DFT results

cubic Ba1 K4 O12 U3 (Im-3m), substitutional plutonium on the uranium site (Pu_U), 1/6 substitution by HSE06 hybrid DFT (remark: doubtful) -> theoretical max. energy gap near EF 2.795 eV
CaP2N4 (Cc) by N12 -> theoretical max. energy gap near EF 3.627 eV, theoretical highest occupied to lowest unoccupied eigenvalue gap 3.627 eV
ScAlCl6 (R3), neutral Cl-on-Al antisite, 32-atom cell by HSE06 hybrid DFT -> theoretical max. energy gap near EF 1.699 eV, theoretical highest occupied to lowest unoccupied eigenvalue gap 1.574 eV, cell spin magnetic moment 2 Bohr magnetons, largest local spin magnetic moment μ_spin 0.516 Bohr magnetons
rhombohedral Al1 As1 Se1 Zn1 (R3m), substitutional phosphorus on the selenium site (P_Se), 1/7 substitution by HSE06 hybrid DFT -> theoretical max. energy gap near EF 2.452 eV, theoretical highest occupied to lowest unoccupied eigenvalue gap 0.000 eV
rhombohedral Br1 F2 Rb1 (R-3m), substitutional cesium on the rubidium site (Cs_Rb), x_Cs = 25% by revM11 -> theoretical max. energy gap near EF 9.982 eV, theoretical highest occupied to lowest unoccupied eigenvalue gap 9.982 eV
Cu2InAlO4 (Imm2), Ge substituting for Al, 1 in 4 by PBEsol+U -> theoretical max. energy gap near EF 0.526 eV, theoretical highest occupied to lowest unoccupied eigenvalue gap 0.000 eV
monoclinic F2 Ni1 S6 (C2/m), substitutional cobalt on the nickel site (Co_Ni), 1/4 substitution by HISS (remark: not the ground state) -> theoretical max. energy gap near EF 2.797 eV, theoretical highest occupied to lowest unoccupied eigenvalue gap 2.797 eV, cell spin magnetic moment 9 Bohr magnetons, largest local spin magnetic moment μ_spin 2.754 Bohr magnetons
monoclinic ordered Sr0.5Ca0.5PbTe2 (P2/m), substitutional tin on the lead site (Sn_Pb) (site 1 of 2), 1/8 substitution by HSE06 hybrid DFT -> theoretical max. energy gap near EF 1.975 eV, theoretical highest occupied to lowest unoccupied eigenvalue gap 1.975 eV
rhombohedral I6 Na2 Sb1 Tl1 (R3) by HSE06 hybrid DFT -> theoretical max. energy gap near EF 2.500 eV, theoretical highest occupied to lowest unoccupied eigenvalue gap 2.500 eV
Ge11Si (C2) by B1WC (remark: doubtful: the step to a band edge, which was taken from another method's bands, may not hold here) -> theoretical max. energy gap near EF 0.921 eV, theoretical highest occupied to lowest unoccupied eigenvalue gap 0.921 eV
β-YF3-type YbF3, substitutional bromine on the fluorine site (Br_F) (2-fold site), 1/24 substitution by HSE06 hybrid DFT (remark: doubtful: the result may owe much to the strain of another method's geometry; 4f levels left out) -> theoretical max. energy gap near EF 6.242 eV, theoretical highest occupied to lowest unoccupied eigenvalue gap 6.242 eV
trigonal Ag1 Al1 S2 (P3m1), substitutional sodium on the silver site (Na_Ag), x_Na = 25% by optB88-vdW -> theoretical max. energy gap near EF 1.874 eV, theoretical highest occupied to lowest unoccupied eigenvalue gap 1.874 eV; vs expt.: undoped Ag1 Al1 S2 (chalcopyrite, I-42d): band gap 3.13 eV